Calculated properties

Q: What does DFT (PBEsol) give for hexagonal TaHfN2 (space group P-6m2)?
A: The D(E) averaged from about 0.2 eV below to about 0.2 eV above EF is 0.320 states/eV per atom and the Fermi velocity averaged over the Fermi surface is 4.979 10⁵ m/s.

Task: estimate the DFT (PBEsol) result for LaPd2Ge2 (space group I4/mmm) (+3% uniaxial strain along [100], other dimensions held).
Answer: D(E) averaged from about 0.2 eV below to about 0.2 eV above EF 0.568 states/eV per atom, strain energy 8.405 meV/atom and uniaxial normal stress (compression negative) 4.881 GPa